We ran r2SCAN+rVV10 on amorphous Sn74Ga18Zn8 oxide (remark: a learned potential made the glass) and found that its density ρ is 6.428 g/cm^3, its Young's modulus is 133.559 GPa, its average cation coordination number is 5.611, its mean bond distance is 2.041 Å and its ΔE_f is -1.775 eV atom⁻¹.
When amorphous Si₅₀Se₅₀ is calculated with r2SCAN+rVV10 (remark: a learned potential made the glass), the density ρ is 3.23 g/cm^3.
When amorphous Sn73Zr27 oxide is calculated with r2SCAN+rVV10 (remark: a learned potential made the glass), the density ρ is 6.10 g/cm^3.
When amorphous La₀.₅₉Hf₀.₄₁O₁.₀₇₇N₀.₄₁₉ is calculated with r2SCAN+rVV10 (remark: a learned potential made the glass), the density ρ is 7.54 g/cm^3.
We ran r2SCAN+rVV10 on amorphous 81TiO₂-19Ta₂O₅ (mol%) (remark: a learned potential made the glass) and found that its density ρ is 5.462 g/cm^3, its Young's modulus is 109.952 GPa, its average cation coordination number is 5.596, its mean bond distance is 1.942 Å and its ΔE_f is -3.200 eV atom⁻¹.
We ran r2SCAN+rVV10 on amorphous Sn79Ge16Ga5 oxide (remark: a learned potential made the glass) and found that its density ρ is 6.178 g/cm^3, its Young's modulus is 113.150 GPa, its average cation coordination number is 5.615, its mean bond distance is 2.028 Å and its ΔE_f is -1.721 eV atom⁻¹.
We ran r2SCAN+rVV10 on amorphous 57.6ZnO-13.5Ga₂O₃-24.7SnO₂-4.1In₂O₃ (mol%) (remark: a learned potential made the glass) and found that its density ρ is 5.929 g/cm^3, its Young's modulus is 100.062 GPa, its average cation coordination number is 4.768, its mean bond distance is 2.003 Å and its ΔE_f is -1.735 eV atom⁻¹.
When amorphous 59.5Bi₂O₃-27.6SiO₂-12.9Nb₂O₅ (mol%) is calculated with r2SCAN+rVV10 (remark: a learned potential made the glass), the density ρ is 7.144 g/cm^3, the Young's modulus is 49.384 GPa, the average cation coordination number is 5.239, the mean bond distance is 2.174 Å and the ΔE_f is -1.923 eV atom⁻¹.
When amorphous 43.9Ga₂O₃-41.7SnO₂-14.4HfO₂ (mol%) is calculated with r2SCAN+rVV10 (remark: a learned potential made the glass), the density ρ is 6.208 g/cm^3, the Young's modulus is 134.530 GPa, the average cation coordination number is 5.245, the mean bond distance is 1.983 Å and the ΔE_f is -2.103 eV atom⁻¹.
We ran r2SCAN+rVV10 on amorphous Ge₃₈Sb₂₉Se₃₃ (remark: a learned potential made the glass) and found that its density ρ is 5.32 g/cm^3.
We ran r2SCAN+rVV10 on amorphous Si59Al41 oxide (remark: a learned potential made the glass) and found that its density ρ is 2.41 g/cm^3.
We ran DFT (r2SCAN) on amorphous W₆₃Nb₃₇ (remark: a learned potential made the glass) and found that its density ρ is 14.457 g/cm^3, its average CN is 12.857, its mean bond distance is 2.940 Å and its ΔE_f is 0.314 eV atom⁻¹.